DFT results

## Rb3CsAg2Bi2 [Pm, No. 6]
optB88-vdW results
average volume per atom: 40.0 Å^3/atom